AlBN2 (P3m1), Zn substituting for Al, 1 in 9 by WC (remark: doubtful: the moment doesn't fit the electron count, so bands are partly filled on this k-mesh) -> net spin moment of the cell 0.765 μB, largest spin moment on one atom 0.081 μB
Hf1 S3 Se1 Zr1 (No. 156), Cl on the S site (site 3 of 3), on 1 of 12 sublattice sites by LDA (remark: doubtful) -> net spin moment of the cell 0.010 μB, largest spin moment on one atom 0.001 μB
LiCrSi$_2$O$_6$ pyroxene (No. 15), neutral vacancy on the Si sublattice, 40-site supercell by r²SCAN -> net spin moment of the cell 8 μB, largest spin moment on one atom 2.302 μB
Ge2 N8 Si3 Sn1 (No. 6), Bi on the Si site (site 1 of 3), on 1 of 6 sublattice sites by r²SCAN (remark: doubtful) -> net spin moment of the cell 0.500 μB, largest spin moment on one atom 0.093 μB
strontium tin sulfide SrSnS$_3$ (No. 62), Bi on the Sn site, on 1 of 8 sublattice sites by HSE06 (remark: doubtful) -> net spin moment of the cell 1 μB
Zr3TiO8 (I-42m), neutral Zr vacancy (8-fold site), 24-atom cell by PBEsol -> net spin moment of the cell 4 μB, largest spin moment on one atom 0.488 μB
zinc blende scandium(III) nitride (No. 216), Cd on the Sc site, on 1 of 16 sublattice sites by PBEsol -> net spin moment of the cell 1 μB, largest spin moment on one atom 0.106 μB
Al1 B5 N6 (No. 8), neutral vacancy on the B sublattice (site 5 of 5), 36-site supercell by rVV10 (remark: doubtful: the moment doesn't fit the electron count, so bands are partly filled on this k-mesh) -> net spin moment of the cell 1.667 μB, largest spin moment on one atom 0.314 μB
cubic strontium titanium trioxide (No. 221), neutral vacancy on the Sr sublattice, 40-site supercell by MS2 (remark: doubtful) -> net spin moment of the cell 0.203 μB, largest spin moment on one atom 0.009 μB
indium aluminum gallium sulfide In$_2$AlGaS$_6$ (No. 146), Cd on the In site (site 1 of 2), on 1 of 6 sublattice sites by PBEsol (remark: doubtful: the moment doesn't fit the electron count, so bands are partly filled on this k-mesh) -> net spin moment of the cell 0.740 μB, largest spin moment on one atom 0.050 μB
cadmium zinc oxide CdZn$_5$O$_6$ (No. 156), neutral vacancy on the Cd sublattice, 48-site supercell by r²SCAN (remark: doubtful: the moment doesn't fit the electron count, so bands are partly filled on this k-mesh) -> net spin moment of the cell 1.627 μB, largest spin moment on one atom 0.500 μB
Ba3Zr2O7 (I4/mmm), As substituting for O (site 1 of 3), 1 in 14 by PBE (remark: doubtful: the moment doesn't fit the electron count, so bands are partly filled on this k-mesh) -> net spin moment of the cell 0.875 μB, largest spin moment on one atom 0.718 μB
Mg2SiO4 (Fd-3m), neutral Mg vacancy, 28-atom cell by r²SCAN -> net spin moment of the cell 2 μB, largest spin moment on one atom 0.270 μB
ordered Mo$_{0.5}$W$_{0.5}$Se$_2$ (No. 187), neutral vacancy on the W sublattice, 24-site supercell by PBE+D3(BJ) (remark: doubtful: the moment doesn't fit the electron count, so bands are partly filled on this k-mesh) -> net spin moment of the cell 0.750 μB, largest spin moment on one atom 0.106 μB
SnSi3Ge4 (P-43m), Mg substituting for Sn, 1 in 4 by r²SCAN (remark: doubtful: the moment doesn't fit the electron count, so bands are partly filled on this k-mesh) -> net spin moment of the cell 0.889 μB, largest spin moment on one atom 0.037 μB
lanthanum yttriate (No. 11), neutral vacancy on the La sublattice, 30-site supercell by PBE -> net spin moment of the cell 3 μB, largest spin moment on one atom 0.404 μB
Ge2 Hf1 O8 Si1 (No. 3), neutral vacancy on the Ge sublattice (site 2 of 2), 24-site supercell by LDA (remark: doubtful: the moment doesn't fit the electron count, so bands are partly filled on this k-mesh) -> net spin moment of the cell 2.265 μB, largest spin moment on one atom 0.520 μB
dinickel orthosilicate (No. 227), Bi on the Si site, on 1 of 4 sublattice sites by MS2 -> net spin moment of the cell 15 μB, largest spin moment on one atom 1.644 μB
beta-trisilicon tetranitride, C on the N site (site 1 of 2), 3.12% C-doped by r²SCAN -> net spin moment of the cell 1 μB, largest spin moment on one atom 0.388 μB
Hf3ZrS5Se3 (Pm), neutral S vacancy (site 2 of 5), 24-atom cell by PBE+D3(BJ) (remark: doubtful: the moment doesn't fit the electron count, so bands are partly filled on this k-mesh) -> net spin moment of the cell 1.547 μB, largest spin moment on one atom 0.186 μB
GaGeTe, neutral Ga vacancy in a sheet, 24-atom cell by PBE (remark: doubtful) -> net spin moment of the cell 0.333 μB, largest spin moment on one atom 0.064 μB
ordered Ge$_{0.5}$Si$_{2.5}$N$_4$ (No. 6), neutral native N interstitial, 28-site supercell by AM05 -> net spin moment of the cell 1 μB, largest spin moment on one atom 0.541 μB
hexagonal germanium(IV) oxide, N on the O site, 16.7% N-doped by PBEsol -> net spin moment of the cell 1 μB
ordered W$_{0.5}$Mo$_{0.5}$Te$_2$ (No. 51), neutral antisite Te on the Mo sublattice, 24-site supercell by rev-vdW-DF2 (remark: doubtful) -> net spin moment of the cell 0.223 μB, largest spin moment on one atom 0.129 μB
MgNiO2 (R-3m), neutral Ni vacancy, 28-atom cell by PBE -> net spin moment of the cell 9.999 μB, largest spin moment on one atom 1.309 μB
trimagnesium diantimonide (No. 12), neutral vacancy on the Mg sublattice (6-fold site), (10$\bar{1}$0)-oriented, in-plane biaxial strain of -2%, supercell size 30 atoms by HSEsol (remark: doubtful) -> net spin moment of the cell 0.000 μB
Cd2SSe (P3m1), P substituting for S, 1 in 9 by PBE (remark: doubtful) -> net spin moment of the cell 0.204 μB, largest spin moment on one atom 0.034 μB
ordered Hf$_{0.5}$Ti$_{0.5}$O$_2$ (No. 113), Nb on the Ti site, on 1 of 4 sublattice sites by PW91 -> net spin moment of the cell 1 μB, largest spin moment on one atom 0.248 μB
Sb2STe2 (P3m1), neutral Sb vacancy (site 5 of 6), 45-atom cell by HSEsol (remark: doubtful) -> net spin moment of the cell 0.003 μB, largest spin moment on one atom 0.003 μB
Sb2 Se2 Te1, Si on the Sb site (next to 6 Se) in a sheet, -1.6% in-plane biaxial strain, 7.14% Si doping by PW91 (remark: doubtful) -> net spin moment of the cell 0.498 μB, largest spin moment on one atom 0.074 μB
ordered ZnS$_{0.8}$Se$_{0.2}$ (No. 160), Li on the Zn site (site 2 of 5), 5% Li-doped by rVV10 (remark: doubtful: the moment doesn't fit the electron count, so bands are partly filled on this k-mesh) -> net spin moment of the cell 0.555 μB, largest spin moment on one atom 0.084 μB
ordered Cd$_{0.5}$Mg$_{0.5}$S (No. 156), Ag on the Cd site, on 1 of 9 sublattice sites by PBEsol (remark: doubtful: the moment doesn't fit the electron count, so bands are partly filled on this k-mesh) -> net spin moment of the cell 0.777 μB, largest spin moment on one atom 0.144 μB